Calculated properties

DFT (r2SCAN) run on orthorhombic-I ZrO2 (space group Pbca), neutral O vacancy, site 8c at 0.0 0.02 0.74, O-rich finished: ΔEf = 6.2 eV
DFT (r2SCAN) run on zirconium silicon sulfide (space group P4/nmm), V_Zr×, Zr-rich chemical potentials finished: ΔEf = 4.5 eV
r²SCAN+rVV10 run on Ba4P3 (space group Pbam), neutral P vacancy, site 4f at 0 0.5 0.1, P-rich finished: ΔEf = 2.4 eV
DFT (r2SCAN) run on MgO2 (space group Pa-3), neutral O vacancy, O-rich finished: ΔEf = 1.0 eV
DFT (r2SCAN) run on tellurium dioxide (space group Fdd2), V_O×, O-rich chemical potentials finished: ΔEf = 2.7 eV
DFT (r2SCAN) run on KH2PO4 (space group Fdd2), neutral P vacancy, P-rich finished: ΔEf = 10.6 eV
DFT (r2SCAN) run on Sr5Al9 (space group R-3m), neutral Sr vacancy, site 3a at 0 0 0, Sr-rich finished: ΔEf = 1.8 eV
DFT (r2SCAN) run on Ga₅MgSc₄ (space group P4/mmm), V_Ga×, Wyckoff site 2h, x = 0.5, y = 0.5, z = 0.1, gallium-rich growth finished: ΔEf = 0.8 eV
DFT (r2SCAN) run on AlZnAsSe (space group R3m), V_As×, As-rich chemical potentials (remark: ends as Zn on As's site beside a vacancy of Zn) finished: ΔEf = 4.5 eV
DFT (r2SCAN) run on scheelite-type rubidium perrhenate, V_O×, O-rich chemical potentials finished: ΔEf = 4.1 eV
DFT (r2SCAN) run on stannite HgCu₂GeS₄, V_Cu×, Cu-rich chemical potentials finished: ΔEf = 0.6 eV
r²SCAN+rVV10 run on titanium disulfide (space group R3̄m), V_S×, S-rich chemical potentials finished: ΔEf = 1.5 eV
DFT (r2SCAN) run on Zn₄Cu₂Sr₉O₁₄ (space group C2/m), V_O×, under O-rich conditions, 4i site with fractional coordinates 0.08, 0, 0.59 finished: ΔEf = 4.6 eV
DFT (r2SCAN) run on Sn₆SiO₈ (space group F4̄3m), V_Si×, Si-rich chemical potentials (remark: Another defect let the crystal relax to a form that is 7 meV per atom lower, so the crystal is unstable at 0 K, and these numbers are for the undistorted form) finished: ΔEf = 9.4 eV
DFT (r2SCAN) run on Rb6Si10O23 (space group Amm2), neutral O vacancy, site 4c at 0.25 0 0.52, O-rich finished: ΔEf = 5.3 eV
DFT (r2SCAN) run on CrSi2-type niobium digermanide, V_Ge×, Ge-rich chemical potentials finished: ΔEf = 1.3 eV
DFT (r2SCAN) run on ZnNa₂S₂ (space group Ibam), V_Na×, Na-rich chemical potentials finished: ΔEf = 3.2 eV
DFT (r2SCAN) run on Al₄CdAs₄S (space group R3m), V_S×, S-rich chemical potentials finished: ΔEf = 3.2 eV
DFT (r2SCAN) run on alpha-Ta2C (space group P-3m1), neutral Ta vacancy, Ta-rich finished: ΔEf = 5.5 eV
DFT (r2SCAN) run on chalcopyrite SnBeP₂, V_Be×, Be-rich chemical potentials finished: ΔEf = 3.6 eV
DFT (r2SCAN) run on Al₂CaC₂ (space group P3̄m1), V_C×, C-rich chemical potentials finished: ΔEf = 2.9 eV
DFT (r2SCAN) run on Pd2Si (space group Pnma), neutral Si vacancy, Si-rich finished: ΔEf = 1.7 eV
DFT (r2SCAN) run on lanthanum disulfide (space group Pnma), V_La×, La-rich chemical potentials finished: ΔEf = 8.6 eV
DFT (r2SCAN) run on Cu₅Si₂S₇ (space group Cc), V_Cu×, Wyckoff 4a, (x, y, z) = (0.21, 0.34, 0.07), Cu-rich chemical potentials finished: ΔEf = 0.9 eV